| compound | symmetry | functional | density of states within about 0.2 eV of the Fermi level [states/eV per atom] |
|---|---|---|---|
| GaNiPtCu | P4/nmm | HISS | 0.215 |